First-principles data

YbAl2 in Fd-3m, Cd substituting for Al, 1 in 16 / DFT (PBEsol) / substitutional energy: 0.4 eV
S4Se4Sn3Ti in Pm, Sb substitutional on Sn (site 3 of 3), 1 of 6 replaced / rVV10 / substitutional energy: 0.7 eV
LaNi9Y2 in C2/m, Co substitutional on Ni (site 3 of 3), 1 of 27 replaced / DFT (PBEsol) / substitutional energy: 0.4 eV
triclinic CaGe2O5, Ba substitutional on Ca, 1 of 4 replaced / HSE06 hybrid DFT / substitutional energy: 1.2 eV
Mg3Pd4Sb in R-3m, Ga substitutional on Sb, 1 of 4 replaced / BEEF-vdW (remark: doubtful: it includes the strain energy of another functional's geometry) / substitutional energy: -0.2 eV
α-strontium metasilicate, In substitutional on Sr (site 2 of 2), 1 of 6 replaced / MACE-MPA-0+D3(BJ) (machine-learned potential) / substitutional energy: 5.5 eV
Cd3Mg3Se4Te2 in P3m1, Bi substitutional on Te (next to 4 Cd), 1 of 8 replaced / PET-OMat-S (machine-learned potential) / substitutional energy: 1.7 eV
NbAsTe in C2/m, Mo substituting for Nb, 1 in 10 / r2SCAN meta-GGA / substitutional energy: 1.5 eV
GeHf2 in I4/mcm, Cu substitutional on Ge, 1 of 8 replaced / HSE06 hybrid DFT / substitutional energy: 2.3 eV
orthorhombic barium indate, Si substitutional on In (6-fold site), 1 of 8 replaced / r2SCAN+D3(BJ)-ATM / substitutional energy: -1.7 eV
Sn2STe in Pmc21, Se substituting for Te, 1 in 8 / DFT (PBEsol) / substitutional energy: -0.4 eV
Y2Pd9Te in P4/mmm, Pt substituting for Pd (site 2 of 4), 1 in 36 / PET-OMat-S (machine-learned potential) / substitutional energy: -0.2 eV
KAcCl4 in P4/mmm, Li substituting for K, 1 in 4 / r2SCAN+D4 / substitutional energy: 1.1 eV
CoTa2 in I4/mcm, Au substitutional on Co, 1 of 8 replaced / DFT (PBEsol) / substitutional energy: 1.0 eV
CCo2FeSc in P4/mmm, Al substitutional on Co, 1 of 12 replaced / r2SCAN meta-GGA (remark: doubtful) / substitutional energy: 0.3 eV
ZrNbGa in I4/mmm, Al substituting for Ga, 1 in 10 / r2SCAN meta-GGA / substitutional energy: 0.5 eV
I3SbZn3 in Pm, As substitutional on Sb, 1 of 4 replaced / vdW-DF-cx (remark: doubtful: it includes the strain energy of another functional's geometry) / substitutional energy: -0.6 eV
cupric oxide (CuO) in P4_2/mmc, Mo substitutional on Cu, 1 of 16 replaced / r2SCAN meta-GGA / substitutional energy: -2.1 eV
Ba2F5 in Ibam, Se substituting for F (site 2 of 3), 1 in 20 / r2SCAN+SOC / substitutional energy: -3.5 eV
PtS2SnTe2 in P3m1, Cl substitutional on S (site 1 of 2), 1 of 8 replaced / r2SCAN+D3(BJ) / substitutional energy: -0.2 eV
stannite CdCu2GeTe4, Pd substitutional on Cd, 1 of 4 replaced / r2SCAN-L (remark: doubtful: it includes the strain energy of another functional's geometry) / substitutional energy: 0.8 eV
Al2Cu2NiPtTi2 in P-4m2, W substitutional on Ti, 1 of 8 replaced / HSE06 hybrid DFT (remark: doubtful: it includes the strain energy of another functional's geometry) / substitutional energy: 2.1 eV
Zn2WO4 in C2/c, In substituting for Zn, 1 in 8 / SCAN (remark: doubtful: it includes the strain energy of another functional's geometry) / substitutional energy: 0.6 eV
AlCTa2 MAX phase in P6_3/mmc, Sb substitutional on Ta, 1 of 16 replaced / DFT (PBEsol) / substitutional energy: 5.0 eV